1. Sr₃CoIrO₆ (space group C2/c): DFT-HSE06 high-frequency relative permittivity 4.40, refractive index (RI) 2.10, birefringence Δn 0.248, reflectance in the transparent region below the gap 0.126, electronic polarizability 18.9 Å³ per formula unit
2. Na₂TiF₆ (space group P321): DFT-r2SCAN high-frequency relative permittivity 2.06, ε_ion 3.67, refractive index (RI) 1.44, birefringence Δn 0.012, reflectance in the transparent region below the gap 0.032, electronic polarizability 7.68 Å³ per formula unit [experiment: refractive index = 1.412 (hexagonal, at 589 nm, along c)]